Task: estimate the LDA result for LiNbO<sub>6</sub>Sc<sub>2</sub> (R3) ((0001) biaxial strain, ε = +1.5%).
Answer: atomic volume 11.2 Å3/atom

Q: What does evGW@r²SCAN give for SrZnGa2O5 (C2)?
A: The theoretical minimum direct band gap is 4.452 eV.

Task: estimate the DD-r²SCANH result for anatase TiO2 (I41/amd) (+4.5% shear strain between [001] and [100]).
Answer: theoretical energy gap 3.94 eV
As measured, unstrained TiO2 (anatase, I41/amd) has a band gap of 3.23 eV.

Q: What does PBEsol give for kesterite Ag<sub>2</sub>S<sub>4</sub>SiZn (+1.6% [110] uniaxial strain)?
A: The lowest ω<sub>opt</sub>(Γ) (< 0 if imaginary) is 30.39 1/cm.

Q: What does r²SCAN give for CaLaAuCu (P3m1) (on the lattice of CaLaIrCu)?
A: The average nearest-neighbor distance ⟨d<sub>NN</sub>⟩ is 2.718 Å and the average Au-site bond length (2 nearest neighbors) is 2.527 Å.

Q: What does PET-OMAD-S (machine-learned potential) give for Ca<sub>3</sub>F<sub>3</sub>N (Pm-3m)?
A: The polycrystalline longitudinal elastic wave velocity v<sub>l</sub> is 7.341 km/s, the transverse wave speed c<sub>T</sub> in a polycrystalline solid is 4.569 km/s and the elastic Debye temperature θ<sub>D</sub> is 603.2 K.

Task: estimate the r²SCAN+rVV10 result for BeSe<sub>2</sub>Sn (P6<sub>3</sub>mc) (remark: without LO-TO splitting).
Answer: maximum zone-center phonon frequency (no LO-TO splitting) 485 1/cm

Q: What does evGW0@r²SCAN give for Ca<sub>3</sub>S<sub>2</sub>Se (Immm)?
A: The theoretical minimum direct band gap is 4.790 eV.

Task: estimate the r²SCAN result for O<sub>5</sub>SiV<sub>2</sub> (I4<sub>1</sub>/amd) (-4.5% [001] uniaxial strain).
Answer: total magnetic moment per atom 0.50 Bohr magnetons per atom

Q: What does PBEsol+DMFT give for molybdenum tribromide (R-3c) (remark: not the ground state)?
A: The largest paramagnetic-state d-shell local moment at long times is 2.811 Bohr magnetons and the highest instantaneous on-site magnetic moment of the d electrons is 3.030 Bohr magnetons.

Q: What does r²SCAN give for In2GaAl2N5 (R3m) (+1% uniaxial strain along [1-100])?
A: The lowest ω<sub>opt</sub>(Γ) (< 0 if imaginary) is 62.46 1/cm.

Task: estimate the r²SCAN+D3(BJ) result for Li2H4O2BrI (Pmm2) (+0.5% uniaxial strain along [001]).
Answer: lowest ω<sub>opt</sub>(Γ) (< 0 if imaginary) 47.35 1/cm, orientationally averaged electronic relative permittivity ε<sub>r</sub>,∞ 3.024 and directionally averaged long-wavelength refractive index 1.739

Q: What does PET-OMAD-S (machine-learned potential) give for Ag<sub>2</sub>CuNbTe<sub>4</sub> (P-42m)?
A: The ΔH<sub>f</sub> is -0.19 eV atom⁻¹.

Q: What does r²SCAN give for AlLa<sub>2</sub>N<sub>5</sub>Sc<sub>2</sub> (R3m)?
A: The lowest ω<sub>opt</sub>(Γ) (< 0 if imaginary) is -174.6 1/cm.

Task: estimate the r²SCAN result for Na<sub>2</sub>NiO<sub>2</sub> (R-3m).
Answer: total magnetic moment per atom 0.31 Bohr magnetons per atom

Task: estimate the HSE06 result for Ca2HgNSb (P4/mmm).
Answer: atomic volume 21.8 Å3/atom

Q: What does AM05 give for MgO2 (Pa-3)?
A: The atomic volume is 9.5 Å3/atom.

Q: What does PBEsol give for Pb<sub>3</sub>S<sub>4</sub>Se<sub>2</sub>Sn<sub>3</sub> (P3m1) (remark: without LO-TO splitting)?
A: The maximum zone-center phonon frequency (no LO-TO splitting) is 231 1/cm.

Q: What does PET-OMat-S+D3(BJ) (machine-learned potential) give for Cd<sub>3</sub>Ga<sub>3</sub>I<sub>3</sub>SeTe<sub>2</sub> (P31m)?
A: The bulk modulus K is 22 GPa.

Task: estimate the r²SCAN+D3(BJ) result for Bi3S3O2 (I4/mmm) (+3% uniaxial strain along [100]).
Answer: lowest ω<sub>opt</sub>(Γ) (< 0 if imaginary) -45.78 1/cm

Task: estimate the HSE06 result for H<sub>4</sub>I<sub>3</sub>NSn (R3).
Answer: theoretical minimum direct band gap 2.498 eV

Task: estimate the HISS result for PdCo8 (I4/mmm).
Answer: atomic volume 12.6 Å3/atom

Q: What does HSE06 give for Sn3SiO8 (Cmmm)?
A: The theoretical minimum direct band gap is 3.228 eV.

Q: What does HSE06 give for As<sub>2</sub>In<sub>3</sub>P<sub>2</sub>Sb (Amm2) (remark: without LO-TO splitting)?
A: The maximum zone-center phonon frequency (no LO-TO splitting) is 298 1/cm.

Q: What does r²SCAN give for CrMn<sub>2</sub>Ni (Fm-3m) (under biaxial strain of +3.6% in the (001) plane, other dimensions fixed)?
A: The lowest ω<sub>opt</sub>(Γ) (< 0 if imaginary) is 146.4 1/cm.

Q: What does PBEsol give for GaAl3N2P2 (Cmm2)?
A: The ΔH<sub>f</sub> is -0.62 eV atom⁻¹.

Task: estimate the MACE-MPA-0 (machine-learned potential) result for NbO<sub>8</sub>Zr<sub>3</sub> (P-43m).
Answer: polycrystalline longitudinal elastic wave velocity v<sub>l</sub> 6.801 km/s, transverse wave speed c<sub>T</sub> in a polycrystalline solid 2.857 km/s and elastic Debye temperature θ<sub>D</sub> 425.4 K

Q: What does r²SCAN give for BeCd<sub>4</sub>SeTe<sub>4</sub> (Imm2)?
A: The m<sub>e</sub>* is 0.12 mₑ.

Q: What does PET-MAD-S 1.6 (machine-learned potential) give for AsGa<sub>7</sub>P<sub>6</sub> (R3m) (remark: without LO-TO splitting)?
A: The maximum zone-center phonon frequency (no LO-TO splitting) is 382 1/cm.

Q: What does r²SCAN give for N<sub>3</sub>WY (R3c) (-1% [11-20] uniaxial strain) (remark: without LO-TO splitting)?
A: The maximum zone-center phonon frequency (no LO-TO splitting) is 987 1/cm.

Task: estimate the LDA result for Rh2AlB2 (I4/mmm).
Answer: DOS within ~0.2 eV of E<sub>F</sub> 0.354 states/eV per atom

Task: estimate the WC result for HfS<sub>4</sub>Sc<sub>2</sub> (Cmmm).
Answer: atomic volume 19.0 Å3/atom